First-principles data

Calculations on interstitial V at the 90° Shockley partial in Si [Fd-3m] (Burgers vector 1/6⟨112⟩, line along ⟨110⟩, glide plane (111), core structure: glide set, with the single-period reconstruction, one defect per 15.4 Å of line) with DFT (r2SCAN) (remark: this method missed its lab check; the clean core has a lower form, which was corrected for) yield a binding energy to the dislocation (positive = attractive) at a Fermi level 0.08 eV above the VBM of 0.18 eV and a binding energy to the dislocation (positive = attractive) at a Fermi level 0.59 eV above the VBM of 0.57 eV.
With HSE06 on r2SCAN geometries, we obtain for B on Si's site at the Si core of the Lomer edge dislocation in SiC [F-43m] (Burgers vector 1/2⟨110⟩, line along ⟨110⟩, glide plane (001), core structure: 5/7 ring, one defect per 12.3 Å of line) (remark: the same calculation in r2SCAN missed its lab check in Si; the crystal between the cell's cores is strongly sheared) a binding energy to the dislocation (positive = attractive) at a Fermi level 0.34 eV above the VBM of 2.80 eV and a binding energy to the dislocation (positive = attractive) at a Fermi level 2.18 eV above the VBM of 1.11 eV.